a-InGaZnO4 (cooling rate 3 K/ps), O atom (neighbours Zn at 1.95 Å (which has 3 O), Zn at 1.95 Å (4 O), Zn at 2.09 Å (5 O), In at 2.10 Å (5 O); 2.7 Å from the defect) at an O vacancy holding two H (charge 0; as two H on metals; the missing O was bonded to 1 In, 1 Ga and 1 Zn; nearest metals Zn at 2.1 Å, In at 2.1 Å, Zn at 2.7 Å, Ga at 3.0 Å and Ga at 3.1 Å) by LAK on r2SCAN geometries (remark: such values missed their lab check; a learned potential made the glass) => C_Q (e²qQ/h) of ¹⁷O -2.03 MHz, ηQ 0.72
amorphous form of Ga2O3, O atom (bonded to 3 Ga at 1.87 to 1.97 Å), quenched, defect-free, sample ID 3 by LAK on r2SCAN geometries (remark: such values missed their lab check; a learned potential made the glass) => C_Q (e²qQ/h) of ¹⁷O 5.47 MHz
amorphous InGaO_x (In/Ga = 3/1), O atom (bonded to 4 In; to 3 In without the defect; 3.30 Å from the defect) at interstitial H (charge +1; as a hydroxyl; nearest metals In at 2.7 Å, In at 2.8 Å, In at 2.8 Å, Ga at 3.0 Å and In at 3.2 Å) by r2SCAN (remark: such values missed their lab check; a learned potential made the glass; includes a lasting rearrangement of the glass) => C_Q (e²qQ/h) of ¹⁷O 2.64 MHz, ηQ 0.88
amorphous In-Ga-Zn oxide (In:Ga:Zn = 2:1:1), O atom (bonded to 2 In and 1 Zn; to 2 In and 2 Zn without the defect; 3.34 Å from the defect) at an O vacancy holding two H (charge 0; as two H on metals; the missing O was bonded to 4 In; nearest metals In at 1.9 Å, In at 2.4 Å, In at 2.6 Å, In at 3.5 Å and In at 3.6 Å) by r2SCAN (remark: such values missed their lab check; a learned potential made the glass; includes a lasting rearrangement of the glass) => C_Q (e²qQ/h) of ¹⁷O 4.55 MHz, ηQ 0.69
amorphous indium gallium zinc oxide with an atomic ratio of In:Ga:Zn = 4:2:3, O atom (bonded to 3 In and 1 Zn; 3.92 Å from the defect) at interstitial H (charge +1; as a hydroxyl; nearest metals Ga at 2.5 Å, In at 2.5 Å, In at 2.6 Å, Ga at 2.7 Å and In at 2.8 Å) by r2SCAN (remark: such values missed their lab check; a learned potential made the glass) => C_Q (e²qQ/h) of ¹⁷O 2.04 MHz, ηQ 0.46
amorphous indium gallium zinc oxide with an atomic ratio of In:Ga:Zn = 2:1:3, O atom (bonded to 2 In, 1 Ga and 2 Zn; to 1 In, 1 Ga and 2 Zn without the defect; 3.50 Å from the defect) at an O vacancy holding one H (charge -1; as H on metal; the missing O was bonded to 1 In, 1 Ga and 2 Zn; nearest metals In at 1.9 Å, Ga at 1.9 Å, Zn at 2.4 Å, Zn at 2.4 Å and Zn at 3.4 Å) by HSE06 on r2SCAN geometries (remark: such values missed their lab check; a learned potential made the glass; it may ionize in a larger cell; metals trap two of the electrons, and in HSE06 such forms are almost never as stable as charge +1) => C_Q (e²qQ/h) of ¹⁷O -3.52 MHz
amorphous InZnO_x (In/Zn = 1/5), O atom (bonded to 4 Zn; 2.45 Å from the defect) at an O vacancy holding two H (charge 0; as two H on metals; the missing O was bonded to 1 In and 3 Zn; nearest metals Zn at 2.0 Å, Zn at 2.1 Å, In at 2.4 Å, Zn at 2.6 Å and Zn at 2.6 Å) by LAK on r2SCAN geometries (remark: such values missed their lab check; a learned potential made the glass) => C_Q (e²qQ/h) of ¹⁷O 2.02 MHz
amorphous InZnO_x (In/Zn = 5/1), O atom (bonded to 3 In and 1 Zn; 3.67 Å from the defect) at interstitial H (charge +1; as a hydroxyl; nearest metals In at 2.6 Å, In at 2.7 Å, In at 2.9 Å, In at 3.0 Å and In at 3.2 Å) by r2SCAN (remark: such values missed their lab check; a learned potential made the glass) => C_Q (e²qQ/h) of ¹⁷O -2.15 MHz, ηQ 0.89
amorphous indium gallium zinc oxide with an atomic ratio of In:Ga:Zn = 1:2:1, O atom (bonded to 1 In and 2 Ga; 3.32 Å from the defect) at an O vacancy (charge 0; the missing O was bonded to 3 In and 1 Ga; nearest metals In at 1.3 Å, Ga at 2.0 Å, In at 2.4 Å, In at 2.5 Å and Zn at 3.1 Å) by HSE06 on r2SCAN geometries (remark: such values missed their lab check; a learned potential made the glass) => C_Q (e²qQ/h) of ¹⁷O 5.82 MHz
amorphous indium gallium zinc oxide with an atomic ratio of In:Ga:Zn = 5:1:6, O atom (bonded to 2 In and 1 Zn; 3.79 Å from the defect) at interstitial H (charge -1; as a hydroxyl; nearest metals Zn at 2.4 Å, Zn at 2.5 Å, In at 2.5 Å, Zn at 2.5 Å and In at 2.9 Å) by r2SCAN (remark: such values missed their lab check; a learned potential made the glass; metals trap two of the electrons, and in HSE06 such forms are almost never as stable as charge +1; includes a lasting rearrangement of the glass) => C_Q (e²qQ/h) of ¹⁷O 4.37 MHz, ηQ 0.67
amorphous InZnO_x (In/Zn = 2/1), O atom (bonded to 2 In and 2 Zn at 1.94 to 2.14 Å), quenched, defect-free, sample ID 1 by HSE06 on r2SCAN geometries (remark: such values missed their lab check; a learned potential made the glass; the sign means little, as η is near 1) => C_Q (e²qQ/h) of ¹⁷O -2.52 MHz
amorphous InGaO_x (In/Ga = 1/1), O atom (bonded to 2 In and 2 Ga; 2.73 Å from the defect) at an O vacancy holding two H (charge 0; as two H on metals; the missing O was bonded to 1 In and 2 Ga; nearest metals Ga at 1.8 Å, In at 2.1 Å, Ga at 2.9 Å, Ga at 3.0 Å and Ga at 3.3 Å) by LAK on r2SCAN geometries (remark: such values missed their lab check; a learned potential made the glass; includes a lasting rearrangement of the glass) => C_Q (e²qQ/h) of ¹⁷O -2.57 MHz
amorphous indium gallium zinc oxide with an atomic ratio of In:Ga:Zn = 1:3:6, O atom (bonded to 1 Ga and 3 Zn; 3.03 Å from the defect) at interstitial H (charge -1; as a hydroxyl; nearest metals Zn at 2.4 Å, Zn at 2.4 Å, In at 2.6 Å, Zn at 2.7 Å and Zn at 2.7 Å) by HSE06 on r2SCAN geometries (remark: such values missed their lab check; a learned potential made the glass; metals trap two of the electrons, and in HSE06 such forms are almost never as stable as charge +1) => C_Q (e²qQ/h) of ¹⁷O 2.71 MHz
amorphous GaZnO_x (Ga/Zn = 1/5), O atom (bonded to 1 Ga and 2 Zn; 3.01 Å from the defect) at an O vacancy (charge +2; the missing O was bonded to 4 Zn; nearest metals Zn at 2.4 Å, Zn at 2.5 Å, Zn at 2.5 Å, Zn at 2.7 Å and Zn at 3.6 Å) by r2SCAN (remark: such values missed their lab check; a learned potential made the glass) => C_Q (e²qQ/h) of ¹⁷O -3.65 MHz, ηQ 0.69
amorphous GaZnO_x (Ga/Zn = 1/1), O atom (neighbours Ga at 1.90 Å (which has 3 O), Ga at 1.90 Å (5 O), Ga at 1.91 Å (4 O); H at 2.21 Å; 1.67 Å from the defect) at an O vacancy holding one H (charge -1; as H on metal; the missing O was bonded to 3 Ga; nearest metals Ga at 1.8 Å, Ga at 1.9 Å, Ga at 2.3 Å, Zn at 3.1 Å and Zn at 3.2 Å) by r2SCAN (remark: such values missed their lab check; a learned potential made the glass; metals trap two of the electrons, and in HSE06 such forms are almost never as stable as charge +1) => C_Q (e²qQ/h) of ¹⁷O 4.49 MHz, ηQ 0.80
amorphous indium gallium zinc oxide with an atomic ratio of In:Ga:Zn = 2:3:1, O atom (bonded to 1 In, 2 Ga and 1 Zn; 2.68 Å from the defect) at interstitial H (charge -1; as a hydroxyl; nearest metals Zn at 2.5 Å, Ga at 2.6 Å, In at 2.8 Å, In at 2.9 Å and In at 3.0 Å) by HSE06 on r2SCAN geometries (remark: such values missed their lab check; a learned potential made the glass; metals trap two of the electrons, and in HSE06 such forms are almost never as stable as charge +1; includes a lasting rearrangement of the glass) => C_Q (e²qQ/h) of ¹⁷O -2.14 MHz
amorphous indium gallium zinc oxide with an atomic ratio of In:Ga:Zn = 2:2:1, O atom (bonded to 2 In and 1 Ga at 1.86 to 2.19 Å), quenched, defect-free, sample ID 8 by r2SCAN (remark: such values missed their lab check; a learned potential made the glass; the sign means little, as η is near 1) => C_Q (e²qQ/h) of ¹⁷O -4.13 MHz, ηQ 0.90
amorphous indium gallium zinc oxide with an atomic ratio of In:Ga:Zn = 4:1:1, O atom (bonded to 1 In and 2 Ga; 1.71 Å from the defect) at an O vacancy (charge +2; the missing O was bonded to 3 In and 1 Ga; nearest metals Ga at 1.6 Å, In at 2.1 Å, In at 2.5 Å, In at 2.8 Å and In at 3.3 Å) by HSE06 on r2SCAN geometries (remark: such values missed their lab check; a learned potential made the glass) => C_Q (e²qQ/h) of ¹⁷O 5.81 MHz
amorphous indium gallium zinc oxide with an atomic ratio of In:Ga:Zn = 2:1:2, O atom (bonded to 1 Ga and 2 Zn at 1.81 to 1.93 Å), quenched, defect-free, sample ID 2 by HSE06 on r2SCAN geometries (remark: such values missed their lab check; a learned potential made the glass) => C_Q (e²qQ/h) of ¹⁷O 4.77 MHz
amorphous indium gallium zinc oxide with an atomic ratio of In:Ga:Zn = 1:3:2, O atom (bonded to 1 In and 2 Ga; 3.38 Å from the defect) at interstitial H (charge +1; as a hydroxyl; nearest metals Zn at 2.4 Å, In at 2.5 Å, In at 2.8 Å, Ga at 2.9 Å and Zn at 2.9 Å) by r2SCAN (remark: such values missed their lab check; a learned potential made the glass) => C_Q (e²qQ/h) of ¹⁷O -2.87 MHz, ηQ 0.73
amorphous indium gallium zinc oxide with an atomic ratio of In:Ga:Zn = 5:1:3, O atom (bonded to 2 Ga and 1 Zn at 1.82 to 2.05 Å), quenched, defect-free, sample ID 2 by r2SCAN (remark: such values missed their lab check; a learned potential made the glass) => C_Q (e²qQ/h) of ¹⁷O 5.73 MHz, ηQ 0.38
amorphous In-Ga oxide (In:Ga = 1:2), O atom (bonded to 1 In and 2 Ga; 4.00 Å from the defect) at an O vacancy holding one H (charge -1; as H on metal; the missing O was bonded to 4 Ga; nearest metals Ga at 1.7 Å, Ga at 2.0 Å, Ga at 2.2 Å, Ga at 2.2 Å and Ga at 3.3 Å) by HSE06 on r2SCAN geometries (remark: such values missed their lab check; a learned potential made the glass; it may ionize in a larger cell; metals trap two of the electrons, and in HSE06 such forms are almost never as stable as charge +1) => C_Q (e²qQ/h) of ¹⁷O 4.44 MHz
amorphous indium gallium zinc oxide with an atomic ratio of In:Ga:Zn = 1:1:4, O atom (bonded to 4 Zn at 1.89 to 2.19 Å), quenched, defect-free, sample ID 3 by HSE06 on r2SCAN geometries (remark: such values missed their lab check; a learned potential made the glass; the sign means little, as η is near 1) => C_Q (e²qQ/h) of ¹⁷O -2.75 MHz
amorphous In-Ga-Zn oxide (In:Ga:Zn = 10:1:1), O atom (bonded to 2 In and 1 Ga at 1.90 to 2.17 Å), defect-free, quenched sample 2 by HSE06 on r2SCAN geometries (remark: such values missed their lab check; a learned potential made the glass) => C_Q (e²qQ/h) of ¹⁷O 4.63 MHz
amorphous indium gallium zinc oxide with an atomic ratio of In:Ga:Zn = 3:2:1, O atom (bonded to 2 In and 2 Ga; 3.33 Å from the defect) at an O vacancy (charge 0; the missing O was bonded to 2 In and 1 Zn; nearest metals In at 1.6 Å, In at 2.3 Å, Ga at 2.8 Å, Zn at 2.9 Å and Ga at 3.4 Å) by HSE06 on r2SCAN geometries (remark: such values missed their lab check; a learned potential made the glass) => C_Q (e²qQ/h) of ¹⁷O -3.17 MHz
amorphous InGaO_x (In/Ga = 2/1), O atom (bonded to 4 In; 3.64 Å from the defect) at an O vacancy (charge +2; the missing O was bonded to 3 In and 1 Ga; nearest metals In at 2.1 Å, Ga at 2.1 Å, In at 2.4 Å, In at 2.7 Å and Ga at 3.1 Å) by LAK on r2SCAN geometries (remark: such values missed their lab check; a learned potential made the glass) => C_Q (e²qQ/h) of ¹⁷O 2.59 MHz
amorphous InZnO_x (In/Zn = 1/3), O atom (bonded to 1 In and 3 Zn; 3.41 Å from the defect) at an O vacancy (charge +2; the missing O was bonded to 4 Zn; nearest metals Zn at 2.4 Å, Zn at 2.5 Å, Zn at 2.6 Å, Zn at 2.6 Å and Zn at 3.3 Å) by r2SCAN (remark: such values missed their lab check; a learned potential made the glass; includes a lasting rearrangement of the glass) => C_Q (e²qQ/h) of ¹⁷O 2.80 MHz, ηQ 0.12
amorphous GaZnO_x (Ga/Zn = 1/2), O atom (bonded to 2 Ga and 2 Zn; 3.49 Å from the defect) at interstitial H (charge +1; as a hydroxyl; nearest metals Zn at 2.3 Å, Ga at 2.4 Å, Ga at 2.8 Å, Zn at 3.0 Å and Zn at 3.1 Å) by r2SCAN (remark: such values missed their lab check; a learned potential made the glass; includes a lasting rearrangement of the glass) => C_Q (e²qQ/h) of ¹⁷O 3.86 MHz, ηQ 0.71
amorphous InGaO_x (In/Ga = 1/5), O atom (bonded to 1 In and 2 Ga at 1.87 to 2.13 Å), quenched, defect-free, sample ID 2 by HSE06 on r2SCAN geometries (remark: such values missed their lab check; a learned potential made the glass) => C_Q (e²qQ/h) of ¹⁷O 6.74 MHz
amorphous indium gallium zinc oxide with an atomic ratio of In:Ga:Zn = 3:1:1, O atom (bonded to 3 In and 1 Zn; 3.55 Å from the defect) at interstitial H (charge -1; as a hydroxyl; nearest metals In at 2.5 Å, Zn at 2.7 Å, In at 2.7 Å, In at 2.8 Å and In at 3.1 Å) by HSE06 on r2SCAN geometries (remark: such values missed their lab check; a learned potential made the glass; it may ionize in a larger cell; metals trap two of the electrons, and in HSE06 such forms are almost never as stable as charge +1; includes a lasting rearrangement of the glass) => C_Q (e²qQ/h) of ¹⁷O 2.90 MHz
amorphous In-Zn oxide (In:Zn = 1:2), O atom (bonded to 3 In and 1 Zn at 2.02 to 2.20 Å), defect-free, quenched sample 2 by r2SCAN with semicore states (remark: such values missed their lab check; a learned potential made the glass) => C_Q (e²qQ/h) of ¹⁷O -2.11 MHz
amorphous InZnO_x (In/Zn = 1/1), O atom (bonded to 2 In and 2 Zn; 3.32 Å from the defect) at interstitial H (charge -1; as a hydroxyl; nearest metals Zn at 2.4 Å, Zn at 2.4 Å, Zn at 2.5 Å, In at 2.7 Å and In at 3.0 Å) by HSE06 on r2SCAN geometries (remark: such values missed their lab check; a learned potential made the glass; it may ionize in a larger cell; metals trap two of the electrons, and in HSE06 such forms are almost never as stable as charge +1) => C_Q (e²qQ/h) of ¹⁷O 3.25 MHz